Computed values

Task: estimate the hybrid DFT (HSE06) result for LiAgC₂ [P-6m2] (ε_biax = -3% in the (0001) plane).
Answer: calculated minimum direct band gap 3.254 eV, harmonic average of the effective mass of holes over crystal directions 1.167 m₀, elastic strain energy 6.043 meV atom⁻¹ and half-trace of the in-plane stress tensor (compression negative) -1.878 GPa